Simulation summary

Ge(111) surface with each topmost Ge atom bonded to one Cl atom, etch step (*Ge)3GeCl + HF(g) → (*Ge)3GeF + HCl(g) (HF replacing Cl), 1.25 nm² cell; r2SCAN+rVV10; length of the new Ge-F bond in the product 1.75 Å